Simulation summary

| crystal | symmetry | functional | remark | energy of mixing from Zn2GaNO2 and Cd2GaNO2 in the Cmc21 structure [meV/atom] |
|---|---|---|---|---|
| ZnCdGaNO2 | P21, monoclinic | rMS-RPBEl | doubtful: it includes the strain energy of another functional's geometry | 1.547 |